Calculated properties

compound  space group  case  functional  enthalpy of formation [eV atom⁻¹]
TiSnS2Se2  -  freestanding sheet  rev-vdW-DF2  -0.72
BAl5P6  Cm  -  PBE  -0.47